Computed values

SrPdSb [I41md], (100) surface, 6.7 Å film | PBEsol | work function Φ 3.54 eV
In2Al5P2As5 [Cm] | HSE06 | calculated largest Eg near the Fermi energy 1.685 eV | calculated HOMO-LUMO energy gap ΔEHL 1.685 eV
MgBrAt [C2/m], ultrathin sheet, 1 layer | HSE06+D3 | electron affinity 2.41 eV
(11-20)-oriented KNaCu2Te2 surface [P-3m1], 6.6 Å film | r2SCAN | E_vac − E_VBM 4.48 eV
(10-10)-oriented Li2BaMg2Si2 surface [R-3m], 6.5 Å film | rMS-RPBEl | work function Φ 2.98 eV
NiAuZn3 [P2_1/m] | r2SCAN | atomic volume 13.7 Å³/atom
Ru4Ir5Co3 [P3m1] | PBEsol | length of lattice vector a 2.677 Å | c-axis lattice parameter 25.16 Å
AgInGeO4 [I-4], (100) surface, 13.5 Å film | PBEsol | electron affinity 6.31 eV
wurtzite indium phosphide, antimony-for-phosphorus substitution (Sb_P), 25% Sb | WC | calculated HOMO-LUMO energy gap ΔEHL 0.000 eV
InGa3Al4As8 [Cm], selenium-for-arsenic substitution (Se_As) (site 5 of 8), 1 in 24 | HSE06 | calculated HOMO-LUMO energy gap ΔEHL 0.000 eV
Nb2MoGa2 [P4/mbm], (100) surface, 10.1 Å film | SevenNet-0 (machine-learned potential) | surface energy σ 2.26 J m-2
sodium sulfite [P-3], neutral oxygen monovacancy (V_O), 36-atom cell, from the pure elements | SevenNet-0 (machine-learned potential) | defect formation enthalpy ΔHf 3.76 eV